Computed values

unsupported (001) nanosheet comprising 6 cationic layers of m-Hf0.5Zr0.5O2 (P21/c), Hf and Zr in alternate planes, 2×1 cell, bare, doped with 1 Y for Hf and 1 interstitial H per 53 Å² cell, dopants in the middle layers / LDA on r2SCAN+rVV10 geometries (remark: not checked against measurements) / solution energy (taking up bixbyite Y2O3 and H2O and giving off monoclinic HfO2): -0.288 eV per Y
unsupported 6-cation-layer slab model of the rutile (P42/mnm) TiO2 (110) surface, 2×1 cell, bare, 2 Y_Ti + 1 V_O per 38 Å² cell, dopants in the second cation layer / LDA on r2SCAN+rVV10 geometries (remark: not checked against measurements) / solution energy (taking up bixbyite Y2O3 and giving off rutile TiO2): 0.588 eV per Y / change on doping in the vacuum-level step (face near the dopants minus far face): 0.28 eV